Simulation summary

formula	case	method	remark	result
compacted amorphous SiO2	one Ar atom, diffusion bottleneck of a single cell, in an Si7O7 ring, centered 1.83 Å from the closest atom of the guest-free glass, closest contact d(Ar–O) = 2.43 Å	r²SCAN on r²SCAN+rVV10 geometries	not checked against measurements; the glass is a bond-switching model	permeation barrier (highest point on the lowest-barrier path through the glass, relative to the free gas) 3.32 eV; energy barrier for diffusion along the easiest path through the glass (highest point minus lowest-energy site) 2.79 eV
surface reaction MoO2(C2H5)I(ads) + H(ads) → MoO2I(ads) + C2H6(ads) on Mo(110)	-	optB88-vdW//rev-vdW-DF2	this method puts whole depositions too far uphill; a bond is so stretched that an adsorbate may be little more than its pieces	reaction energy E_rxn, non-interacting separate adsorbates 0.15 eV